WS2 grown in a hydrogen ambient (10^−3.5 bar, 950 °C, anion share 0.6) with Nb at a doping level of 10^20.17 cm⁻³ and given a post-growth anneal at 600 °C by r²SCAN (remark: hydrogen from H2 or its compound with the anion, whichever gives it the lower chemical potential) => log10 of the hole concentration in cm⁻³ 20.17, acceptor level measured from the valence-band edge 0.110 eV, log10 of the solid solubility limit in atoms/cm³ 20.65, thermodynamic supersaturation -0.296 eV
BeO2H2 (space group P42/nmc, no. 137) by hybrid DFT (HSE06) => calculated energy band gap 6.64 eV
Sc2CO(100) slab (space group I41/amd, no. 141) by DFT (r2SCAN) => specific surface energy 1.31 J m-2
AlGeSe (space group R-3m, no. 166) by r²SCAN+D4 => energy above the convex hull of competing phases 13 meV atom⁻¹